First-principles data

## InCuSnBi (P3m1)
r2SCAN results
mean density of states in a window of roughly ±0.2 eV centred on EF: 0.493 states/eV per atom

## Sn4As (I4/mmm, No. 139), on the lattice of Bi4As
PBE results
mean density of states in a window of roughly ±0.2 eV centred on EF: 0.593 states/eV per atom